Computed values

Formula & Symmetry & Theory & Result & measured \\
\hline
RbK2AlF6 & Fm-3m & DFT-r2SCAN & mass per unit volume 2.99 g/cc; ΔE vs. competing phases 74 meV per atom; E$_{coh}$ 4.49 eV atom⁻¹ & - \\
CoNi$_{7}$H & F$\bar{4}$3m & DFT-r2SCAN & mass per unit volume 9.03 g/cc; E$_{coh}$ 4.37 eV atom⁻¹ & - \\
BiSF & R$\bar{3}$m & r²SCAN+D4 & mass per unit volume 6.56 g/cc & - \\
Mn2CrN4 & Fd-3m & DFT-r2SCAN & mass per unit volume 5.32 g/cc; ΔE vs. competing phases 140 meV per atom; E$_{coh}$ 4.60 eV atom⁻¹; total DOS at the Fermi energy 0.31 per eV per atom & - \\
Ta$_{2}$MoB$_{4}$ & Imm2 & DFT-r2SCAN & mass per unit volume 11.84 g/cc; ΔE vs. competing phases 7 meV per atom; E$_{coh}$ 7.33 eV atom⁻¹; total DOS at the Fermi energy 0.33 per eV per atom & - \\
Zr$_{2}$Mo$_{3}$Fe & P6$_{3}$/mmc & DFT-r2SCAN & mass per unit volume 8.34 g/cc; E$_{coh}$ 5.58 eV atom⁻¹; total DOS at the Fermi energy 0.664 per eV per atom & - \\
TiFe & P6$_{3}$/mmc & DFT-r2SCAN & mass per unit volume 6.14 g/cc; ΔE vs. competing phases 87 meV per atom; E$_{coh}$ 4.82 eV atom⁻¹; total DOS at the Fermi energy 0.61 per eV per atom & TiFe (Pm-3m): density = 6.5 g/cm³ (298 K, as-cast) \\
SbAsTe$_{3}$ & R3c & r²SCAN+rVV10 & mass per unit volume 5.26 g/cc; ΔE vs. competing phases 96 meV per atom; E$_{coh}$ 2.62 eV atom⁻¹ & - \\
Li2Cu3MgO6 & P-1 & DFT-r2SCAN & mass per unit volume 4.74 g/cc; ΔE vs. competing phases 29 meV per atom; E$_{coh}$ 4.25 eV atom⁻¹ & - \\
NbSeBr & R3m & DFT-r2SCAN & mass per unit volume 5.72 g/cc; ΔE vs. competing phases 4 meV per atom; E$_{coh}$ 4.53 eV atom⁻¹ & - \\
YGe2 & Cmcm & DFT-r2SCAN & mass per unit volume 6.03 g/cc; ΔE vs. competing phases 33 meV per atom; E$_{coh}$ 4.61 eV atom⁻¹; total DOS at the Fermi energy 0.43 per eV per atom & - \\
Fe$_{3}$CrO$_{6}$ & R3 & r²SCAN+U & mass per unit volume 5.22 g/cc; ΔE vs. competing phases 7 meV per atom & - \\
BOF & Pca2$_{1}$ & DFT-r2SCAN & mass per unit volume 2.65 g/cc; ΔE vs. competing phases -16 meV per atom; E$_{coh}$ 6.06 eV atom⁻¹ & - \\
CsIO$_{4}$ & I4$_{1}$/a & r²SCAN+rVV10 & mass per unit volume 4.31 g/cc; ΔE vs. competing phases 118 meV per atom; E$_{coh}$ 3.07 eV atom⁻¹ & CsIO4 (H0_4, Pnma): density = 4.259 g/cm³ \\
LaBiOSe$_{2}$ & P4/nmm & r²SCAN+rVV10 & mass per unit volume 6.97 g/cc; ΔE vs. competing phases -6 meV per atom; E$_{coh}$ 4.95 eV atom⁻¹ & - \\
LuB$_{6}$ & Pm$\bar{3}$m & DFT-r2SCAN & mass per unit volume 5.92 g/cc; ΔE vs. competing phases 100 meV per atom; E$_{coh}$ 6.26 eV atom⁻¹; total DOS at the Fermi energy 0.11 per eV per atom & density = 5.74 g/cm³ (X-ray) \\
Ba$_{2}$GaTaO$_{6}$ & Fm$\bar{3}$m & DFT-r2SCAN & mass per unit volume 7.88 g/cc; ΔE vs. competing phases -13 meV per atom; E$_{coh}$ 6.20 eV atom⁻¹ & - \\
MgZn2-type ScRu$_{2}$ & - & DFT-r2SCAN & mass per unit volume 8.48 g/cc; E$_{coh}$ 5.94 eV atom⁻¹; total DOS at the Fermi energy 1.01 per eV per atom & - \\
D019 ZrNi$_{3}$ & - & DFT-r2SCAN & mass per unit volume 8.65 g/cc; ΔE vs. competing phases -35 meV per atom; E$_{coh}$ 5.35 eV atom⁻¹; total DOS at the Fermi energy 0.33 per eV per atom & density = 8.3 g/cm³ \\
defect chalcopyrite CdAl2Se4 & I-4 & DFT-r2SCAN & mass per unit volume 4.39 g/cc; ΔE vs. competing phases -38 meV per atom; E$_{coh}$ 3.60 eV atom⁻¹ & density = 4.54 g/cm³ (defect chalcopyrite) \\
SnBr$_{2}$ & P6$_{3}$/m & r²SCAN+rVV10 & mass per unit volume 4.85 g/cc; ΔE vs. competing phases -208 meV per atom; E$_{coh}$ 2.97 eV atom⁻¹ & SnBr2 (Pnma): density = 4.923 g/cm³, cohesive energy = 2.71 eV per atom (heats of formation) \\
Co$_{3}$O$_{4}$ & Fd$\bar{3}$m & DFT-PBE & mass per unit volume 6.01 g/cc; ΔE vs. competing phases -26 meV per atom; E$_{coh}$ 4.96 eV atom⁻¹ & density = 6.07 g/cm³ (288 to 298 K), cohesive energy = 4.6535 eV per atom (cubic, 0 K) \\
Li$_{2}$AgBi & F$\bar{4}$3m & r²SCAN+rVV10 & mass per unit volume 7.13 g/cc; ΔE vs. competing phases 40 meV per atom; E$_{coh}$ 2.62 eV atom⁻¹; total DOS at the Fermi energy 0.01 per eV per atom & - \\
NiAl$_{2}$S$_{4}$ & P$\bar{3}$m1 & r²SCAN+rVV10 & mass per unit volume 2.96 g/cc; ΔE vs. competing phases 8 meV per atom; E$_{coh}$ 4.56 eV atom⁻¹ & - \\